DFT results

1. HfS2 (space group R-3m), Fe on Hf's site: r²SCAN+rVV10 with HSE06 band edges (+/0) charge transition level above the VBM 0.30 eV, (+/0) charge transition level below the CBM 1.51 eV, (0/-) charge transition level above the VBM 0.65 eV, (0/-) charge transition level below the CBM 1.17 eV, (-/2-) charge transition level above the VBM 1.49 eV, (-/2-) charge transition level below the CBM 0.33 eV
2. hexagonal La2O3, complex formed by a nitrogen dopant on an oxygen site and a zirconium dopant on a lanthanum site: HSE06 (remark: the host may rearrange around N_O–Zr_La(+6); N_O–Zr_La(+6) may not be converged; the host may rearrange around N_O–Zr_La(+5); N_O–Zr_La(+5) may not be converged) (6+/5+) charge transition level above the VBM 1.10 eV, (6+/5+) charge transition level below the CBM 4.20 eV
3. orthorhombic Al2Mo3O12 (space group #60), oxygen vacancy, on the 8d position, fractional coordinates 0.24, 0.18, 0.49: r²SCAN with HSE06 band edges (2+/+) charge transition level above the VBM 2.69 eV, (2+/+) charge transition level below the CBM 2.60 eV, (+/0) charge transition level above the VBM 4.30 eV, (+/0) charge transition level below the CBM 0.98 eV
4. cinnabar (HgS) (space group P3221), Ag on Hg's site: r²SCAN+rVV10 with HSE06 band edges (0/-) charge transition level above the VBM 0.75 eV, (0/-) charge transition level below the CBM 1.46 eV